{"formula": "L12 FePd3", "case": "biaxially strained by +2.4% in the (110) plane", "xc": "GGA-PBEsol", "density [g/cm³]": 10.80, "mean distance to the nearest neighbour [Å]": 2.658, "shortest distance from Fe to its first shell of neighbours [Å]": 2.658, "longest distance from Fe to its first shell of neighbours [Å]": 2.770, "strain normal to the (110) plane [%]": -1.744}
{"formula": "Co2Pd", "sg": "#164", "case": "uniaxial strain ε = +1.5% along [0001]", "xc": "GGA-PBE", "net magnetic moment [μB per atom]": 1.26}
{"formula": "Zn2SSe", "sg": "#160", "case": "under 3 GPa pressure", "xc": "GGA-PBEsol", "volume [Å³ per atom]": 20.0}
{"formula": "Cs2Sn2Cl3I3", "sg": "#115", "xc": "PET-OMAD-S (machine-learned potential)", "formation energy [eV per atom]": -1.24}